DFT results

Task: estimate the r2SCAN+D3(BJ) result for Te substituting for Se (next to 2 Pt and 1 Zr) in HfZr2PtSe8 in P2/m (1 in 16).
Answer: lattice parameter along the a axis 6.195 Å, lattice parameter b 3.781 Å, c 12.67 Å, mean distance between the dopant and its 3 nearest neighbours 2.759 Å and relative change in volume per atom 2.413 %